First-principles data

crystal  symmetry  case  method  remark  result
V2Sb  I4/mmm  (1 0 0) slab  r²SCAN  on (100), next to V  barrier to splitting adsorbed H2O in r2SCAN 0.22 eV; energy of H2O's fragments side by side in r2SCAN -3.51 eV
ordered CdTe0.2Se0.8  P3m1  O_i center  r2SCAN+rVV10  -  binding energy of one added O atom 0.28 eV; volume that one added O atom takes up -9.7 Å³; change of the cell's net moment with one O atom added 0.00 μB
Pd6La2As  Fm-3m  -  r²SCAN  -  volume 19.4 Å³ per atom
ThZr2Fe9  R-3m  (10-14) surface  r²SCAN  -  work function 3.51 eV
AlMo24V12C24  R-3  ISPIN = 1  r²SCAN  -  volume 11.1 Å³ per atom
MoPrO4Br  C2/m  -  HSE06  -  formation energy -2.48 eV per atom
CaCu5-type LaNi5  P6/mmm  (30-31) surface  r²SCAN  -  surface energy 1.86 J/m²
CuLi3O3  P4_2/mnm  -  r2SCAN+rVV10  -  formation energy -1.65 eV per atom
AgCuHgGeTe4  I-4  (114) surface  r2SCAN+rVV10  -  surface energy 0.46 J/m²
SbSiTe3  R-3  -  HSE06  -  volume 34.9 Å³ per atom
Pt5LaGe2  Immm  (1 0 0) slab  r²SCAN  -  surface energy 1.19 J/m²
SnCa2O4  Pbam  -  r2SCAN+rVV10  -  shear modulus 73 GPa; Young's modulus 185 GPa
Mn4TbSi2  P4_2/mnm  -  r²SCAN  4f moments left out  largest atomic moment 3.44 μB; magnetisation 0.00 T; size of the spin polarisation at Fermi level 0.00 %; lead of parallel spins over the best other order -218 meV per magnetic atom
Rh7VSe36Cl24  P1  -  r2SCAN+rVV10  -  bulk modulus 17 GPa
CoNi12Ge3  P4/mmm  -  LDA  the magnetic order is undecided  net magnetic moment 0.29 μB per atom
Co5Ta3  R-3m  -  r²SCAN  -  volume 13.2 Å³ per atom